the aqueous reaction HF + Si(OH)3(Si(GeH3)3) → SiF(OH)3 + SiH(GeH3)3, undissociated molecules at 1 mol/L in pure water, no explicit solvent by PBE0-D3(BJ)/SMD//B3LYP-D4 (remark: checked against only a few measurements; the continuum hydrates HF too weakly) → change in Gibbs energy on reaction at 25 °C -127.8 kJ mol⁻¹
melt-quenched amorphous InGaZnO4 (quench rate 3 K/ps), O atom (bonded to 1 In, 1 Ga and 2 Zn; 3.27 Å from the defect) at an O vacancy (charge +2; the missing O was bonded to 1 Ga and 2 Zn; nearest metals Zn at 2.1 Å, Ga at 2.1 Å, Zn at 2.9 Å, In at 2.9 Å and Ga at 3.1 Å) by r2SCAN meta-GGA (remark: not checked against measurements; a learned potential made the glass; includes a lasting rearrangement of the glass; without the cell's charged background, about 0.2 eV higher per unit of positive charge; with the core hole its sign may differ) → O 1s BE shift (initial state only) vs. mean O BE of the defect-free film -0.08 eV, ΔE_B(O 1s, initial state) with respect to the same site in the defect-free cell -0.36 eV
a single Au adatom at a close-packed step of Nb(110) by transition-state theory on RPBE with PBEsol's prefactor (remark: the same calculation in r2SCAN+rVV10 missed its lab check on barriers; the slab's magnetism may be an artefact) → rate constant k(25 °C) per path for descent of the step by hopping 7.6e+06 s⁻¹, rate constant k(100 °C) per path for descent of the step by hopping 8e+07 s⁻¹, rate constant k(250 °C) per path for descent of the step by hopping 1.2e+09 s⁻¹, rate constant k(400 °C) per path for descent of the step by hopping 5.2e+09 s⁻¹
low quartz (SiO2), Ga(Si)–Ga(Si) pair, charge -1, spin 1/2, about C1 symmetry, nucleus: Si with 4 O at 1.59 to 1.62 Å, 3.4 Å from the atom with the most spin by r²SCAN on HSE06 geometries (remark: the isotropic part lacks core polarization) → isotropic hyperfine constant a(²⁹Si) 0.98 MHz, ²⁹Si dipolar hyperfine coupling T (A∥ = a_iso + 2T) -0.34 MHz
amorphous gallium-zinc oxide (1:5 Ga:Zn), Ga atom (bonded to 4 O at 1.79 to 1.88 Å) (the higher in coupling of 2 such), defect-free, quenched sample 5 by r2SCAN meta-GGA (remark: such values missed their lab check; a learned potential made the glass) → ⁷¹Ga quadrupolar coupling constant C_Q 16.3 MHz, asymmetry η_Q of the quadrupole coupling tensor 0.74
the reaction H2O2* → OOH* + H* on Ir(111) precovered with 2.9 PF3 per nm², 1.03 nm² cell by harmonic transition-state theory on optB88-vdW//rev-vdW-DF2 (remark: the same calculation in rev-vdW-DF2 missed its lab check on clean surfaces' barriers; any barrier to entering the layer is left out; may be too fast, as any rise to the separated fragments isn't counted; a reactant or product has no intact minimum; further bonds break past the saddle) → log₁₀ of the reaction probability per gas-surface collision at 300 °C, without blocking by the layer -1.7
zinc blende GaSb, Sb(Ga), net spin 1 μB at charge +1 and 0 μB at charge 0 by HSE06 hybrid DFT (remark: such values missed their lab check) → Franck–Condon shift d_FC in charge state +1, from the geometry of charge state 0 0.06 eV, Huang–Rhys factor on the q = +1 potential energy surface, starting from the q = 0 structure 5.9, effective vibrational energy ħΩ of the charge +1 state along the +1/0 configuration coordinate 10 meV, Franck–Condon shift d_FC in charge state 0, from the geometry of charge state +1 0.06 eV, Huang–Rhys factor on the q = 0 potential energy surface, starting from the q = +1 structure 5.5, effective vibrational energy ħΩ of the charge 0 state along the +1/0 configuration coordinate 10 meV
hydroxylated hexagonal La2O3(0001) (10.0 OH/nm²), surface O atom (bonded to H and 2 La, and to Al of the adsorbate; donating an H bond to O; 0.1 Å above the adsorbate-free surface's top heavy atom) beside the adsorbed product of the step O-H* + AlMe2(OiPr) → O-AlMe(OiPr)* + CH4, coverage 0.83 per nm² by r²SCAN on r²SCAN+rVV10 geometries (remark: one of several forms of this termination; the surface is metastable, as it has a lower form; the product may have lower forms; a little less sure, as it converged slowly) → Bader atomic charge q(O) in the core-hole final state, hole charge counted -0.94 e
monoclinic Ga2O3, N(O)–Li(i) pair, charge +1, spin 1/2, on the O site with 3 Ga at a mean 1.87 Å, about C1 symmetry, nucleus: Ga with 4 O at 1.82 to 1.88 Å, 3.41 Å from the atom with the most spin by HSE06 hybrid DFT (remark: the isotropic part lacks core polarization) → ⁶⁹Ga A-tensor eigenvalue of least magnitude -5.58 MHz, ⁶⁹Ga principal hyperfine coupling constant (second largest in magnitude) -6.73 MHz, ⁶⁹Ga principal hyperfine coupling constant (largest in magnitude) -6.73 MHz
chd adsorbed on Ru(0001) precovered with 1.9 (Cp) per nm², 1.59 nm² cell, chd: 1,3-cyclohexadiene by rev-vdW-DF2 → nearest surface Ru distance from adsorbate C 2.16 angstrom, nearest surface Ru distance from adsorbate H 1.92 angstrom, maximum C-C bond length within the adsorbate 1.53 angstrom, carbon–hydrogen bond length in the adsorbate 1.15 angstrom
H3PO4-mediated Si–N bond scission by water at the SiF2-NH unit of the SiF2NH(SiH2NH) ring (silicon nitride cluster model, aqueous phase), 3 further explicit waters, etchant at 1 mol/L, associative path by LC-ωPBE-D3(BJ)/SMD//B3LYP-D4 (remark: this method missed its lab check) → Gibbs free energy of the third intermediate (adduct) relative to the separated reactants at 25 °C -44.9 kJ mol⁻¹, ΔG for forming the fourth intermediate, an adduct, from the isolated reactants at 25 °C -37.7 kJ mol⁻¹, Gibbs energy change from the separated reactants to the fifth intermediate (adduct) at 25 °C -30.1 kJ mol⁻¹, free energy of TS5 (Si-O bond breaking) at 25 °C with respect to the separated reactants -21.5 kJ mol⁻¹, G(Int6, adduct) − G(separated reactants) at 25 °C -63.1 kJ mol⁻¹, ΔG(isolated reactants → TS6) at 25 °C with the Si-N bond breaking in TS6 -57.7 kJ mol⁻¹
the gas-phase abstraction Ti(CH3CH(CH3)O)4 + H → Ti(CH3CH(CH2)O)(CH3CH(CH3)O)3 + H2 by transition-state theory with Eckart tunneling on ωB97M-V//ωB97X-D3(BJ) (remark: not checked against measurements) → log₁₀ reaction probability per collision (100 °C, high-pressure limit) -7.7, log₁₀ reaction probability per collision (200 °C, high-pressure limit) -6.6, log₁₀ reaction probability per collision (300 °C, high-pressure limit) -5.8, log₁₀ reaction probability per collision (400 °C, high-pressure limit) -5.3
α-Al2O3 (R-3c), Rh(Al), charge -3, spin 1/2, about C1 symmetry, nucleus: Rh with 3 O at 2.05 to 2.12 Å and 1 Al at 2.29 Å, part of the defect and with the most spin by HSE06 hybrid DFT (remark: transition-metal guests' couplings missed their lab check; this charge is never the stable one; the orbital term is left out, and may be large) → isotropic hyperfine constant a_iso of rhodium-103 80.0 MHz, anisotropic ¹⁰³Rh hyperfine constant b (A∥ = a + 2b) 24.3 MHz
wurtzite AlN (P6_3mc), O(N)–Zr(Al) pair, charge +1, spin 1/2, about Cs symmetry, nucleus: Al with 4 N at 1.88 to 1.90 Å, 3.28 Å from the atom with the most spin, mean of 2 alike by HSE06 hybrid DFT → quadrupole coupling constant C_Q(²⁷Al) -1.35 MHz, asymmetry of the EFG tensor 0.88, atomic spin population (Voronoi partitioning) 0.007 electrons, p-orbital spin population in the atom's PAW sphere 0.001 electrons, d-orbital spin population in the atom's PAW sphere 0.001 electrons
vapor-phase conversion of Rh(CH2CHCH2)(CO)2 into Rh(CH2CHCH2)Cl2(CO)2 via Cl2 oxidative addition by PW6B95-D3(BJ)//ωB97X-D3(BJ) (remark: the same calculation in ωB97M-V missed its lab check on transition metals' reaction enthalpies) → reaction enthalpy ΔH_r (298 K) -199.4 kJ mol⁻¹
hydroxylated monoclinic HfO2(-111), with 2.3 terminal OH and 2.3 bridging OH per nm², band of the bend of OH bonded to two Hf (the highest in wavenumber of 4 such; one mode per cell) at the reacting site after the step O-HfCl3* + H2O → O-HfCl2(OH)* + HCl (earlier: HfCl4 binds at O-H and loses Cl as HCl), 1.3 nm² cell by DFT (PBEsol) (remark: not checked against measurements; the product may have lower forms; rough, from few k-points) → integrated IR absorption intensity per cell, summed over both in-plane polarisations 130 km/mol